Computed values

Compound	Space group	System	Functional	Remark	Result
SbAsTe3	Pnma, orthorhombic	-	r2SCAN+rVV10	without LO-TO splitting	ω_max(Γ) 197 1/cm
half-Heusler TmNiSb	-	-	DFT (r2SCAN)	signs depend on the cell's orientation	SHG coefficient d14 -202 pm/V
Y(NH3)(BH4)3	Cmc21	electrons	HSE06 + SOC	-	Seebeck coefficient S at T = 300 K and doping concentration 1e+18 cm⁻³ -557 μV K⁻¹; Seebeck coefficient S at T = 300 K and doping concentration 1e+19 cm⁻³ -360 μV K⁻¹; Seebeck coefficient S at T = 300 K and doping concentration 1e+20 cm⁻³ -174 μV K⁻¹; Seebeck coefficient S at T = 300 K and doping concentration 1e+21 cm⁻³ -32 μV K⁻¹
Na2CrCl4	P21/c, monoclinic	-	r2SCAN+U	-	nearest-neighbour bond length d(Cr–Cl) 2.40 angstrom; nearest-neighbour bond length d(Na–Cl) 2.77 angstrom
Hg(NO3)I	Pnma, orthorhombic	n-type conduction	HSE06 + SOC	-	Seebeck coefficient S at T = 600 K and doping concentration 1e+18 cm⁻³ -673 μV K⁻¹; Seebeck coefficient S at T = 600 K and doping concentration 1e+19 cm⁻³ -475 μV K⁻¹; Seebeck coefficient S at T = 600 K and doping concentration 1e+20 cm⁻³ -279 μV K⁻¹; Seebeck coefficient S at T = 600 K and doping concentration 1e+21 cm⁻³ -95 μV K⁻¹
CuFeCr4S8	F-43m, cubic	-	DFT (r2SCAN)	without LO-TO splitting	ω_max(Γ) 385 1/cm
InAsS4	I-4, tetragonal	n-type conduction	HSE06 + SOC	-	peak thermoelectric power factor per relaxation time at 300 K 3.6 ×10¹⁰ W/(m K² s); peak thermoelectric power factor per relaxation time at 600 K 10 ×10¹⁰ W/(m K² s); peak thermoelectric power factor per relaxation time at 900 K 20 ×10¹⁰ W/(m K² s)
CdInPSe	R3m, rhombohedral	-	r2SCAN+rVV10	-	energy above the hull (EAH) 18 meV atom⁻¹; cohesive energy 3.08 eV per atom; density 5.22 g/cm3
K2LiTiAs2	Ibam, orthorhombic	temp. 300 K	r2SCAN+rVV10	-	lattice component of thermal conductivity (κl) 3.4 W/m-K; κ_lat without phonon-isotope scattering 3.5 W/m-K; phonon thermal conductivity κph in grains of size 100 nm 2.6 W/m-K; thermal diffusivity of the lattice 2.2 mm²/s; volumetric heat capacity at constant volume 1.54 MJ/(m³ K); heat-capacity-weighted relative anharmonic linewidth (% of phonon frequency) 1.2
YbMgGa4	P-6m2, hexagonal	n-type conduction	r2SCAN + SOC	The undoped crystal's own electrons and holes change the coefficient by 10 μV/K or more up to 10²¹ per cm³ at 300 K, up to 10²¹ at 600 K and up to 10²¹ at 900 K, and the second set's often at heavier doping and lower temperature too. Those values hang on the overlap, and on giving electrons and holes the same relaxation time. r2SCAN can close a real gap. HSE06 gives these bands no gap	Seebeck coefficient S at T = 300 K and doping concentration 1e+18 cm⁻³ -32 μV K⁻¹; Seebeck coefficient S at T = 300 K and doping concentration 1e+19 cm⁻³ -32 μV K⁻¹; Seebeck coefficient S at T = 300 K and doping concentration 1e+20 cm⁻³ -32 μV K⁻¹; Seebeck coefficient S at T = 300 K and doping concentration 1e+21 cm⁻³ -27 μV K⁻¹
HgSbP	P3m1, trigonal	-	r2SCAN+rVV10	-	nearest-neighbour bond length d(Sb–P) 2.65 angstrom; nearest-neighbour bond length d(Hg–P) 2.93 angstrom
Ba3ScIrO6	R-3c, rhombohedral	-	DFT (r2SCAN)	-	high-frequency relative permittivity 4.92; vibrational part of the static dielectric constant 10.3; refractive index (RI) 2.22; Δn 0.200; sub-bandgap reflectance 0.143; clamped-ion polarisability 23.0 Å³ per formula unit